r2SCAN gives IrRh4(110) (No. 87) (4.2 Å thick) a mean density of states in a window of roughly ±0.2 eV centred on EF of 2.083 states/eV per atom.

PBEsol predicts that Ni4Au3(101) (No. 139) (8.2 Å thick) has a mean density of states in a window of roughly ±0.2 eV centred on EF of 1.395 states/eV per atom, a spin polarization near EF of -71.67 % and a largest atomic spin magnetic moment of 0.710 μB.

r2SCAN+SOC predicts that Hf2C(110) (No. 227) (8.1 Å thick) has a mean density of states in a window of roughly ±0.2 eV centred on EF of 0.883 states/eV per atom.

PBEsol gives PtSbSe(010) (No. 31) (20.7 Å thick) a mean density of states in a window of roughly ±0.2 eV centred on EF of 0.469 states/eV per atom.

LDA predicts that tetragonal TaNi3 has a mean density of states in a window of roughly ±0.2 eV centred on EF of 0.369 states/eV per atom and a ⟨vF⟩ of 4.450 10⁵ m/s.

HSE06 gives a thin film exposing the (101) face of TiAg (t ≈ 14 Å, outermost Ag atoms replaced with Cu) a mean density of states in a window of roughly ±0.2 eV centred on EF of 0.418 states/eV per atom.

LDA gives a thin film exposing the (110) face of Y2CuGa (film thickness ~7 Å) a mean density of states in a window of roughly ±0.2 eV centred on EF of 0.760 states/eV per atom.

r2SCAN predicts that Hf2CrB6(10-10) (No. 191) (13.8 Å thick) has a mean density of states in a window of roughly ±0.2 eV centred on EF of 0.295 states/eV per atom, a spin polarization near EF of 16.12 % and a largest atomic spin magnetic moment of 2.410 μB.